First-principles data

Q: What does PBE0 give for the (Ca(Hf)–Ti(Hf)) defect complex in monoclinic HfO₂ (remark: the host may rearrange around Ca_Hf–Ti_Hf(0))?
A: The (0/-2) transition level above the valence band is 1.65 eV.

Task: estimate the r2SCAN with HSE06 band edges result for a F(O) center in BiO₃Zn [R3] (crystallographic site 9b, atomic coordinates (0.03, 0.62, 0.05)) (remark: further charges may be stable).
Answer: (+1/-1) transition level above the valence band 0.93 eV and (+1/-1) transition level below the conduction band 0.54 eV